First-principles data

HSE06-D3(BJ)//r2SCAN+rVV10 run on methylated amorphous SiO2 (a model of SiOCH), with 2.8 Si-CH3 and 1.4 OH per nm², reaction O-H* + SiH2I2 → O-SiH2I* + HI at a full inhibitor layer of (dimethylamino)trimethylsilane (bound by SiMe3(NMe2) + H* → SiC3H9* + C2H7N; 0.7 per nm²), 1.45 nm² cell (remark: not checked against measurements; one patch of a glass that a learned potential made; the slab may have a lower form) finished: transition-state energy (relative to the separated reactants) = 0.66 eV, activation barrier (from the adsorbed state) = 1.45 eV, shift of the transition-state energy by the inhibitor (inhibited less uninhibited surface, each at its best site) = 0.57 eV, reaction energy (from the separated reactants to the adsorbed products) = -0.30 eV, reaction energy (from the separated reactants to the separated products) = 0.10 eV